DFT results

Task: estimate the PBEsol result for a WMoSi4(110) slab [C2/m] (5.9 Å thick).
Answer: mean nearest-neighbour (NN) spacing 2.523 Å, vertical distance between the film's topmost and bottommost nuclei 4.626 Å and smallest interatomic separation 2.506 Å

Task: estimate the PBE+D3(BJ) result for a 2D sheet of Ti2N2ClBr [R3m] (3-layer-thick film).
Answer: mean nearest-neighbour (NN) spacing 2.227 Å, geometric thickness (center to center of the outermost atoms) 24.47 Å and mean spacing of neighbouring layers 9.197 Å

Q: What does PBE give for a Pb3C2Ge(11-20) slab [P3m1] (8.0 Å thick)?
A: The mean nearest-neighbour (NN) spacing is 2.324 Å, the vertical distance between the film's topmost and bottommost nuclei is 6.673 Å and the smallest interatomic separation is 2.229 Å.

Q: What does PBEsol give for an AuCu2Sn(001) slab [Cmcm] (8.8 Å thick)?
A: The mean nearest-neighbour (NN) spacing is 2.679 Å, the vertical distance between the film's topmost and bottommost nuclei is 6.936 Å and the smallest interatomic separation is 2.640 Å.

Task: estimate the r²SCAN result for an InAlN2(010) slab [Pna21] (10.0 Å thick).
Answer: mean nearest-neighbour (NN) spacing 1.915 Å, vertical distance between the film's topmost and bottommost nuclei 8.586 Å and smallest interatomic separation 1.782 Å

Task: estimate the PBEsol result for the (001) surface of VCr2O6 [P42/mnm] (17.1 Å film).
Answer: mean nearest-neighbour (NN) spacing 1.838 Å, vertical distance between the film's topmost and bottommost nuclei 15.69 Å and smallest interatomic separation 1.779 Å

Task: estimate the PBE result for a Na2CdPb(110) slab [F-43m] (10.6 Å thick).
Answer: mean nearest-neighbour (NN) spacing 3.158 Å, vertical distance between the film's topmost and bottommost nuclei 9.087 Å and smallest interatomic separation 3.080 Å

Task: estimate the PBEsol result for a Ta2TiC3(10-10) slab [P-3m1] (10.8 Å thick).
Answer: mean nearest-neighbour (NN) spacing 2.078 Å, vertical distance between the film's topmost and bottommost nuclei 9.519 Å and smallest interatomic separation 2.007 Å

Task: estimate the r²SCAN result for a C16 Al2Cu(101) slab (3.8 Å thick).
Answer: mean nearest-neighbour (NN) spacing 2.455 Å, vertical distance between the film's topmost and bottommost nuclei 2.278 Å and smallest interatomic separation 2.435 Å

Q: What does PBEsol give for a 2D sheet of AlBP2?
A: The mean nearest-neighbour (NN) spacing is 1.963 Å, the geometric thickness (center to center of the outermost atoms) is 0.000 Å, the mean bond length at the B site for 3-fold coordination is 1.910 Å and the mean bond length at the Al site for 3-fold coordination is 2.221 Å.

Q: What does PBEsol give for the (110) surface of Li3Ag2 [P4/mmm] (8.9 Å film)?
A: The mean nearest-neighbour (NN) spacing is 2.717 Å, the vertical distance between the film's topmost and bottommost nuclei is 7.662 Å and the smallest interatomic separation is 2.637 Å.

Task: estimate the rev-vdW-DF2 result for a sheet of PbO [Pmn21] (4 layers).
Answer: mean nearest-neighbour (NN) spacing 2.248 Å, geometric thickness (center to center of the outermost atoms) 21.07 Å and mean spacing of neighbouring layers 6.096 Å

Task: estimate the PBE result for the (100) surface of LaNiGa2 [Cmmm] (8.5 Å film).
Answer: mean nearest-neighbour (NN) spacing 2.592 Å, vertical distance between the film's topmost and bottommost nuclei 6.726 Å and smallest interatomic separation 2.397 Å

Task: estimate the PBEsol result for a Rb2S3(100) slab [Cmc21] (3.7 Å thick).
Answer: mean nearest-neighbour (NN) spacing 2.489 Å, vertical distance between the film's topmost and bottommost nuclei 3.341 Å and smallest interatomic separation 2.071 Å

Task: estimate the r²SCAN result for a GeC5(11-20) slab [P3m1] (4.1 Å thick).
Answer: mean nearest-neighbour (NN) spacing 1.526 Å, vertical distance between the film's topmost and bottommost nuclei 3.269 Å and smallest interatomic separation 1.390 Å

Task: estimate the PBE+D3(BJ) result for a sheet of Ga6SeS5 [Cm] (2 layers).
Answer: mean nearest-neighbour (NN) spacing 2.370 Å, geometric thickness (center to center of the outermost atoms) 12.58 Å and mean spacing of neighbouring layers 7.772 Å

Task: estimate the PBEsol result for the (110) surface of zinc-blende GaP [F-43m] (3.9 Å film).
Answer: mean nearest-neighbour (NN) spacing 2.282 Å, vertical distance between the film's topmost and bottommost nuclei 2.332 Å and smallest interatomic separation 2.282 Å

Task: estimate the PBEsol result for the (110) surface of CuSe [F-43m] (7.6 Å film).
Answer: mean nearest-neighbour (NN) spacing 2.284 Å, vertical distance between the film's topmost and bottommost nuclei 6.102 Å and smallest interatomic separation 2.270 Å

Task: estimate the PBE+D3(BJ) result for a sheet of NbSSe [R3m] (2 layers).
Answer: mean nearest-neighbour (NN) spacing 2.509 Å, geometric thickness (center to center of the outermost atoms) 9.319 Å and mean spacing of neighbouring layers 6.071 Å

Task: estimate the PBEsol result for an In2GaP3(100) slab [I-4m2] (4.0 Å thick).
Answer: mean nearest-neighbour (NN) spacing 2.397 Å, vertical distance between the film's topmost and bottommost nuclei 2.656 Å and smallest interatomic separation 2.288 Å

Task: estimate the PBE result for a Ru2CoSn(110) slab [Fm-3m] (4.4 Å thick).
Answer: mean nearest-neighbour (NN) spacing 2.512 Å, vertical distance between the film's topmost and bottommost nuclei 3.076 Å and smallest interatomic separation 2.426 Å

Q: What does PBEsol give for a MgHf2O5(001) slab [Cmcm] (5.2 Å thick)?
A: The mean nearest-neighbour (NN) spacing is 1.923 Å, the vertical distance between the film's topmost and bottommost nuclei is 4.306 Å and the smallest interatomic separation is 1.834 Å.

Task: estimate the PBEsol result for a FeB-type HfSi(100) slab (10.2 Å thick).
Answer: mean nearest-neighbour (NN) spacing 2.543 Å, vertical distance between the film's topmost and bottommost nuclei 8.630 Å and smallest interatomic separation 2.425 Å

Q: What does PBEsol give for a TaPtAl2(010) slab [Pmc21] (5.7 Å thick)?
A: The mean nearest-neighbour (NN) spacing is 2.596 Å, the vertical distance between the film's topmost and bottommost nuclei is 4.009 Å and the smallest interatomic separation is 2.538 Å.

Task: estimate the PBE result for an α-CdSO4(100) slab [Pmn21] (9.9 Å thick).
Answer: mean nearest-neighbour (NN) spacing 1.622 Å, vertical distance between the film's topmost and bottommost nuclei 8.919 Å and smallest interatomic separation 1.484 Å

Task: estimate the PBEsol result for a Sb2SSeTe(010) slab [P21/m] (8.1 Å thick).
Answer: mean nearest-neighbour (NN) spacing 2.564 Å, vertical distance between the film's topmost and bottommost nuclei 6.477 Å and smallest interatomic separation 2.438 Å

Task: estimate the PBE+D3(BJ) result for a sheet of HfSSe [P2/m] (1 layer).
Answer: mean nearest-neighbour (NN) spacing 2.588 Å, geometric thickness (center to center of the outermost atoms) 3.256 Å, lattice parameter a 3.673 Å and lattice parameter b 6.349 Å

Task: estimate the PBEsol result for an Ag2NiSn(100) slab [Pmn21] (9.1 Å thick).
Answer: mean nearest-neighbour (NN) spacing 2.692 Å, vertical distance between the film's topmost and bottommost nuclei 7.136 Å and smallest interatomic separation 2.565 Å

Task: estimate the PBEsol result for a CdSnO3(001) slab [Pnma] (8.2 Å thick).
Answer: mean nearest-neighbour (NN) spacing 2.085 Å, vertical distance between the film's topmost and bottommost nuclei 7.242 Å and smallest interatomic separation 1.978 Å

Q: What does PBEsol give for an Au2S3(010) slab [Fdd2] (7.1 Å thick) (remark: doubtful)?
A: The mean nearest-neighbour (NN) spacing is 2.306 Å and the smallest interatomic separation is 2.230 Å.

Q: What does PBE give for an α-Rh2O3(0001) slab (14.0 Å thick)?
A: The mean nearest-neighbour (NN) spacing is 2.008 Å, the vertical distance between the film's topmost and bottommost nuclei is 12.72 Å and the smallest interatomic separation is 1.923 Å.

Q: What does PBE give for a xenotime-type ScAsO4(110) slab (4.8 Å thick)?
A: The mean nearest-neighbour (NN) spacing is 1.791 Å, the vertical distance between the film's topmost and bottommost nuclei is 4.393 Å and the smallest interatomic separation is 1.716 Å.